Simulation summary

crystal  symmetry  case  theory  remark  result
the aqueous cleavage of the Si-C bond of SiF3-CH2Si(OH)3 (a cluster model of SiC or SiCO) by HF  -  3 further explicit waters, etchant at 1 mol/L, associative path  ωB97M-V/C-PCM//B3LYP-D4  this method missed its lab check; the change with temperature is unreliable  log10(k_Eyring/s⁻¹) per bond at 80 °C with 1 mol/L etchant -9.9
Si₃Ge (space group P-4m2) in which Sb replaces 1.04% of the Si atoms (3.8×10²⁰ cm⁻³)  -  ordered (non-random) alloy, ordered array of neutral dopants, site adjacent to 2 Si and 2 Ge atoms, undoped-host r2SCAN cell, site point group C2v, SOC off  DFT (r2SCAN)  the same calculation in HSE06 missed its lab check; another form is close in energy, and other methods may prefer it  m_opt,∥c (undoped host, RBA, matched electron concentration) 0.362 m_e; optical effective mass normal to c of the undoped host at the same electron density in the rigid-band approximation 0.479 m_e
a free-standing (001) film of 5 cation layers cut from polar orthorhombic (Pca21) ZrO2  -  polar axis c, bare, faces named by its polarization as cut  PBEsol on r2SCAN+rVV10 geometries  not checked against measurements; the film left that phase as it relaxed, and what it became depends on the search  surface excess energy per unit area relative to the parent crystal, averaged over both sides 1.489 J/m2; energy above the bulk monoclinic (P21/c) polymorph 548.5 meV per cation; vacuum level of the positively polarized surface relative to the negatively polarized surface -0.03 eV
bare Mo(110)  -  Ta atom (bonded to 4 N, and to Mo of the surface) of intact adsorbed Ta(NtBu)(NEt2)3, coverage 0.65 per nm²  r2SCAN+rVV10  -  distance from Ta to its nearest bonded N neighbour 2.02 Å; maximum bond distance r_max(Ta–N) 2.33 Å; adsorbate–substrate bond distance d(Ta–Mo) 2.72 Å; z coordinate relative to the highest non-hydrogen atom of the slab without adsorbate 2.4 Å
polar orthorhombic (Pca21) Hf0.5Zr0.5O2 with Se on 6.25% of the anion sites  -  stress-free, one quasi-random Hf16Zr16O60Se4 cell, uniform polarization reversal with the polar and spacer layers swapping roles  DFT (r2SCAN)  not checked against measurements  activation barrier for ferroelectric switching 88.9 meV per formula unit; energy of the switched state relative to the initial state, with the dopant sites unchanged 71.5 meV per formula unit; switched charge density along c divided by two (P_s) 49.4 μC/cm²
Ga₂O₃ with an amorphous structure  -  Ga atom (bonded to 5 O; 2.85 Å from the defect) at interstitial H (charge -1; as H on metal; nearest metals Ga at 1.6 Å, Ga at 2.8 Å, Ga at 2.9 Å, Ga at 3.0 Å and Ga at 3.2 Å)  DFT (r2SCAN)  such values missed their lab check; a learned potential made the glass; usually not the lowest form at this charge  nuclear quadrupole coupling constant C_Q of ⁷¹Ga 14.6 MHz; asymmetry η_Q of the quadrupole coupling tensor 0.48
gas-phase dissociative ionization e⁻ + BMe2(acac) → BMe2 + acac⁺ (rearranged) + 2 e⁻  -  acac: acetylacetonato  ωB97M-V//ωB97X-D3(BJ)  not checked against measurements  thermodynamic threshold (T = 0 K) 13.95 eV
WC  P-6m2  Bi migration by the vacancy mechanism, on C's site, paired with a vacancy of C  DFT (r2SCAN)  not checked against measurements; activation energies built on it missed their lab check  barrier to migration parallel to the (001) plane 4.34 eV; upper-bound activation energy for migration in three dimensions 5.50 eV; maximum saddle-point energy of the dopant-moving jumps, with the lowest dopant–vacancy pair as zero 4.34 eV
am-SiO₂ with a surface OH concentration of 4.1 per nm²  -  N atom (in C2H8NSi; bonded to H, C and Si; accepting an H bond from O) of the adsorbed product of the step O-SiH2(NEt2)* → O-SiH2(NHEt)* + CH2=CH2 (earlier: SiH2(NEt2)2 binds at O-H and loses NEt2 as HNEt2), 0.69 nm⁻² coverage  PBEsol ΔSCF on r2SCAN+rVV10 geometries  its lab check passed, but had no case like this; one small patch, and a learned potential made the glass; the surface is metastable, as it has a lower form; the product may have lower forms  N 1s core-level binding energy (CLBE, from the surface's pre-adsorption vacuum level, aligned to one measured peak) 404.55 eV
clean rutile TiO₂ (110) surface  -  ordered monolayer of the carboxylic acid C13H26O2 (R-COOH → RCOO* + H*, R = dodecyl, H* on a surface anion), Γ = 3.49 molecules nm⁻², 2/cell  r2SCAN+rVV10 on rev-vdW-DF2 geometries  this kind of calculation missed its lab check; sensitive to the slab's thickness; such changes were mostly too negative  change in work function after coating, taken as the vacuum-level step with band bending neglected -1.31 eV
CH₂NCH₂* → CH₂NCH* + H* on Al/Cu-terminated η2-CuAl(001) (axes b < c < a)  -  -  optB88-vdW//rev-vdW-DF2  the same calculation in rev-vdW-DF2 missed its lab check; only an estimate, as no saddle converged  forward activation barrier from the adsorbed reactant 0.97 eV
bare zinc-blende ZnS(110)  -  C atom (bonded to H, N and C; one of 2 alike) of intact adsorbed pyridine, 0.82 nm⁻² coverage  r2SCAN on r2SCAN+rVV10 geometries  less sure, as electrons probably drifted into a level that the hole pulls down  Bader charge on C in the core-hole state, including the charge of the hole -0.70 e; increase in the adsorbate's Bader electron population with the core hole (an overestimate of the charge transfer) 0.21
amorphous Si₃N₄ surface terminated with 4.3 NH₂ and 4.3 NH per nm²  -  etch step (*N)2(*NH)SiF + HF(g) + NH3(g) → (*N)(*NH)SiF2 + *NH + NH3(g) (HF breaking the Si-N back bond (to *N), with NH3 as the proton's relay), 1.16 nm² slab cell, reaction at the Si with starting bonds of 1.61 Å to F and 1.70, 1.78 and 1.82 Å to N, of which the 1.78 Å one is cleaved  RPBE//r2SCAN+rVV10  not checked against measurements; a better way to the gas may need less; its edge-sharing tetrahedra may be unusually reactive; one patch of a glass that a learned potential made; one site of one small amorphous model; other bonds change too; the surface is metastable, as it has a lower form  desorption energy of the gas-phase product -0.14 eV
gaseous Zr(NMe2)3(O2CH)  -  name: tris(dimethylamido)(formato)zirconium  binary-encounter-Bethe (BEB) theory on G0W0 levels//ωB97X-D3(BJ)  not checked against measurements  total ionization cross section at an incident electron energy of 10 eV 0.933 Å²; total ionization cross section at an incident electron energy of 12 eV 2.36 Å²; total ionization cross section at an incident electron energy of 15 eV 5.72 Å²; total ionization cross section at an incident electron energy of 20 eV 13.5 Å²; total ionization cross section at an incident electron energy of 30 eV 24.8 Å²; total ionization cross section at an incident electron energy of 50 eV 34.2 Å²
bixbyite In₂O₃  -  Se on the O site (SeO), total magnetization (μB): 0 for q = +4, 1 for q = +3  DD-r2SCAN + one-dimensional multiphonon theory with HSE06 coupling  it has rearranged away from the named sites; one charge is never the lowest (negative U); from an extrapolated curve; other routes probably dominate; such values missed their lab check badly, and real capture can be far faster  direct NMP electron capture cross section, 300 K, charge state +4 6.9e-17 cm²
Si₂H₆ at Si-terminated WSi₂(112) (tetragonal polymorph) precovered by 9.6 CO per nm²  -  in-plane cell area 1.24 nm²  rev-vdW-DF2  this method missed its lab check on clean surfaces; the surface itself rearranges; the layer rearranges into a lower form than its reference; an adsorbed state may be short-lived; the layer has a lower arrangement that the search missed; the search may have missed a lower arrangement of the layer; may include a further rebuilding of the surface; the layer is metastable  E_ads (negative if bound) -0.41 eV; E_ads − E_ads(clean surface), positive if weaker -0.02 eV
adsorbed HCp on the (110) surface of RuAl terminated by both aluminum and ruthenium  -  -  detailed balance with unit sticking on r2SCAN+rVV10//rev-vdW-DF2  the same calculation in rev-vdW-DF2 missed its lab check on binding energies; the slab's lower magnetic state isn't used  log₁₀ of the desorption rate coefficient in s⁻¹ at 200 °C -5.6; log₁₀ of the desorption rate coefficient in s⁻¹ at 300 °C -1.5; log₁₀ of the desorption rate coefficient in s⁻¹ at 400 °C 1.3
N₂H₄* decomposition to NH₂NH* + H* over Rh(111) in the presence of coadsorbed ethylcyclopentadienyl (EtCp) at 1.9 nm⁻²  -  in-plane cell area 1.57 nm²  rev-vdW-DF2  this method missed its lab check on clean surfaces' barriers; any barrier to entering the layer is left out  apparent activation energy relative to the gas-phase reactant -0.30 eV
Hf(MeCp)2Me(OMe) adsorbed on bare β-Mo2N(001)  -  adsorbed without dissociation, 0.69/nm²  rev-vdW-DF2  the same calculation in r2SCAN+rVV10 missed its lab check; partly dissociated, with a bond stretched by over 18%; the surface is metastable, as it has a lower form  adsorption energy E_ads (negative = exothermic) -2.58 eV
hexagonal TaSi₂  P6₂22  La on the Si site (LaSi)  optB86b-vdW on r2SCAN geometries  not checked against measurements  heat of solution of lanthanum (references: bulk La and bulk Si) 4.68 eV
amorphous-phase WO₃  -  reaction W-O + NH3 → W-NH2 + H-O of one molecule with one W-O bond, typical W–O site, d = 1.69 Å, attacked W coordinated by 6 O, leaving O coordinated by 1 W  transition-state theory on r2SCAN+rVV10  not checked against measurements; a learned potential made the glass; other bonds change too; its cells are open ones, with large voids; the search is unsure in glasses with a metal; includes the molecule's move from another atom, where it may react more easily; the attacked bond doesn't fully break; no tunnelling or back reaction  log10 rate coefficient (s⁻¹, molecule already at the bond, 400 °C) -2.8; log10 rate coefficient (s⁻¹, molecule already at the bond, 900 °C) 3.9
the reaction Al(CH3)2Cl* → Al(CH3)2* + Cl* on Al/Sc-terminated Al3Sc(111) precovered with 16.4 Al per nm²  -  1.16 nm² cell  harmonic transition-state theory on rev-vdW-DF2  this method missed its lab check on clean surfaces' barriers; the surface itself rearranges; an adsorbed state may be short-lived; may be too fast, as any rise to the separated fragments isn't counted  log10 k_fwd (s⁻¹) at 200 °C 9.4; log10 k_fwd (s⁻¹) at 300 °C 10.0; log10 k_fwd (s⁻¹) at 400 °C 10.4
Ir interstitial in a-SrTiO₃  -  charge +2, Fermi level at the gap centre, ⟨lowest-energy site⟩ averaged over the simulation cells  DFT (r2SCAN)  not checked against measurements; a learned potential made the glass  E_sol vs. bulk Ir 2.36 eV; E_sol (ref. free Ir atom) -4.75 eV
clean (100) facet of TiC  -  ordered monolayer of the phosphonic acid C6H7O3P (R-PO(OH)2 → RPO3H* + ½ H2, R = phenyl), Γ = 4.29 molecules nm⁻², 2/cell  BEEF-vdW on rev-vdW-DF2 geometries  this kind of calculation missed its lab check; such changes were mostly too negative  ΔΦ -0.36 eV